Computed values

Q: What does DFT-r2SCAN give for K2Hg6Sn intermetallic (#164)?
A: The modulus of elasticity in shear is 7 GPa and the Young's modulus of elasticity is 19 GPa.

Q: What does the study of adsorption in BEEF-vdW (on RPBE's structures) give for the (0001) surface of PdTe2 (P-3m1)?
A: The BEEF-vdW ensemble uncertainty in the O adsorption energy is 0.21 eV, the BEEF-vdW ensemble spread in ΔE_ads(OOH) is 0.30 eV and the standard deviation of E_ads(O) − E_ads(OOH) over the BEEF-vdW ensemble is 0.19 eV.

Q: What does r2SCAN+rVV10 give for the scandium zirconium nitride Sc2ZrN (#71)?
A: The cell volume per atom is 18.2 A^3/atom.

Task: estimate the HSEsol result for Be7Mg8GeTe16 (#82).
Answer: ρ 4.42 g/cm^3 and decomposition energy ΔE_d (compound minus competing phases) 73 meV atom⁻¹

Q: What does DFT-r2SCAN give for Sc6AsS5 (#12)?
A: The compression modulus is 103 GPa.

Q: What does DFT-HSE06 give for Ra4GeSiS8 (#26)?
A: The computed minimum direct energy gap is 3.68 eV.

Q: What does r2SCANh give for ScSn7O16 (Immm)?
A: The computed band gap E_g is 0.00 eV.

Q: What does r2SCAN+U give for the strontium gallium oxide Sr3Ga2O6 (#161)?
A: The ρ is 4.69 g/cm^3 and the decomposition energy ΔE_d (compound minus competing phases) is 19 meV atom⁻¹.